First-principles data

clean Σ5(310) Mo GB | r2SCAN (our DFT code, on a learned potential's structure) | specific resistance: 0.641 fΩ m²
S-doped Cu Σ19(331) grain boundary (interstitial site 1) | LDA (SIESTA, on a learned potential's structure, single-ζ) | specific resistance: 0.899 fΩ m²
Σ5(310) grain boundary in Cu with a vacancy at the loose site in a 2-fold supercell | r2SCAN (CP2K, on a learned potential's structure, mesh ang: 28, transmission mesh ang: 130) | specific resistance: 0.252 fΩ m²
a Σ5(310) grain boundary in Mo with O in hole 1 and O in hole 3 and C for its tight atom | r2SCAN (our DFT code, on a learned potential's structure) | specific resistance: 2.274 fΩ m²
(21-30) Ru GB with C solute in interstitial void 2 | LDA (CP2K, on a learned potential's structure, grid ry: 600, mesh ang: 28, transmission mesh ang: 130) | specific resistance: 0.697 fΩ m²
Σ9(221) molybdenum bicrystal with sulfur occupying grain-boundary interstice 1 | r2SCAN (CP2K, on a learned potential's structure, mesh ang: 28, transmission mesh ang: 130) | specific resistance: 1.062 fΩ m²
(11-24) grain-boundary interface in ruthenium | LDA (CP2K, unrelaxed, basis: double-ζ polarised, transmission mesh ang: 100) | specific resistance: 0.768 fΩ m²
3-fold supercell of the Σ11(113) grain boundary in copper with the atom at the most spacious site replaced by oxygen and the atom at the most crowded site removed | LDA (CP2K, on a learned potential's structure) | specific resistance: 0.538 fΩ m²